Simulation summary

compound, case, theory, remark, isotropic HFCC of ⁸⁹Y [MHz], Y-89 axial HFCC b (A∥ = a_iso + 2b) [MHz]
cubic yttrium sesquioxide, "oxygen-site nitrogen adjacent to oxygen-site nitrogen, charge +3, spin 1/2, about C1 symmetry, nucleus: Y with 5 O at 2.15 to 2.31 Å and 1 N at 2.62 Å, 3.35 Å from the atom with the most spin", PBEsol on HSE06 geometries, the isotropic part lacks core polarization, -9.88, -1.89